DFT results

Li₁₄MnCoO₉ (P3, No. 143) was studied in DFT (r2SCAN), where its maximum site-projected spin moment equals 4.310 Bohr magnetons.

Within TPSS, ordered Sn₀.₁Si₀.₄Ge₀.₅ (I-4m2, No. 119) is found to have a calculated bandgap of 0.23 eV.

Within PBE+U, ordered Cs₀.₅Rb₁.₅VF₆ (P-4m2, No. 115) is found to have a magnetization M of 0.11 μB/atom.

Within DFT (LDA), a nanosheet of ordered GaSe₀.₅S₀.₅ (remark: doubtful) is found to have an E_vac − E_VBM of 6.38 eV.